First-principles data

vdW-DF2 gives a neutral Hf-on-Ta antisite in a sheet of Hf2TaSe6 (36-atom cell) a work function of 5.22 eV.